Simulation summary

formula & case & method & remark & O 1s binding energy shift without final-state effects, relative to the O average in the defect-free film [eV] & initial-state O 1s core-level shift (CLS) from the same atom's binding energy in the pristine structure [eV] \\
\hline
am-InGaZnO$_{4}$ & O atom (bonded to 3 Ga and 1 Zn; 3.28 Å from the defect) at an O vacancy holding one H (charge +1; as H on metal; the missing O was bonded to 2 In and 1 Zn; nearest metals In at 2.1 Å, In at 2.1 Å, Zn at 2.3 Å, Ga at 2.9 Å and Zn at 3.1 Å) & r2SCAN meta-GGA & not checked against measurements; a learned potential made the glass; the structure isn't a minimum in HSE06; without the cell's charged background, about 0.2 eV higher per unit of positive charge; with the core hole its sign may differ & 0.69 & 0.08 \\